ScMn3P3 (Cm) was studied in r2SCAN+rVV10, where its volume equals 15.0 Å³/atom.